Simulation summary

[r2SCAN molecular dynamics] cubic silicon (Si) (space group Fd3̄m), primary Si recoil, bonded to 4 Si, 144-atom cell at 0 K, kicked along [0.69 1 -0.38], 54° from pointing at a bonded neighbour, on a line that passes 1.2 Å from the Si atom 4.3 Å ahead, one trajectory after a recoil of 11.9 eV: instantaneous KE of the primary recoil (t = 3.75 fs) = 11.27 eV, instantaneous KE of the primary recoil (t = 5.03 fs) = 10.85 eV, instantaneous KE of the primary recoil (t = 7.67 fs) = 9.87 eV, instantaneous KE of the primary recoil (t = 11.87 fs) = 8.47 eV, instantaneous KE of the primary recoil (t = 16.39 fs) = 7.51 eV, instantaneous KE of the primary recoil (t = 24.54 fs) = 5.98 eV
[r2SCAN molecular dynamics] hexagonal aluminum nitride (AlN) (space group P6₃mc), primary N recoil, wurtzite structure, bonded to 4 Al, 192-atom cell at 0 K, kicked along [0.45 -1 0.55 0.56], 32° from pointing at a bonded neighbour, on a line that passes 1.0 Å from the Al atom 1.6 Å ahead, one trajectory after a recoil of 22.6 eV: instantaneous KE of the primary recoil (t = 2.55 fs) = 19.98 eV, instantaneous KE of the primary recoil (t = 3.84 fs) = 16.51 eV, instantaneous KE of the primary recoil (t = 5.17 fs) = 12.51 eV, instantaneous KE of the primary recoil (t = 8.28 fs) = 9.45 eV, instantaneous KE of the primary recoil (t = 12.12 fs) = 6.97 eV, instantaneous KE of the primary recoil (t = 17.6 fs) = 3.77 eV
[r2SCAN molecular dynamics] hexagonal silicon carbide (SiC) (space group P6₃mc), primary C recoil, 4H polytype, on one of the polytype's inequivalent sites, bonded to 4 Si, 192-atom cell at 0 K, kicked about 3° off the line of one of its bonds, towards that neighbour, 3° from pointing at a bonded neighbour, 68° from the c axis, on a line that passes 0.1 Å from the Si atom 1.9 Å ahead, one trajectory after a recoil of 42.8 eV: instantaneous KE of the primary recoil (t = 24.45 fs) = 6.00 eV, instantaneous KE of the primary recoil (t = 36.17 fs) = 0.50 eV, instantaneous KE of the primary recoil (t = 55.23 fs) = 2.15 eV, instantaneous KE of the primary recoil (t = 80.17 fs) = 3.08 eV, instantaneous KE of the primary recoil (t = 121.24 fs) = 0.84 eV, instantaneous KE of the primary recoil (t = 181.43 fs) = 0.38 eV
[r2SCAN molecular dynamics] cubic SiGe (space group F4̄3m), primary Ge recoil, bonded to 4 Si, 144-atom cell at 0 K, kicked along [0.32 -0.48 1], 26° from pointing at a bonded neighbour, on a line that passes 1.1 Å from the Si atom 2.2 Å ahead, one trajectory after a recoil of 17.2 eV: instantaneous KE of the primary recoil (t = 668.33 fs) = 0.57 eV, instantaneous KE of the primary recoil (t = 996.23 fs) = 0.04 eV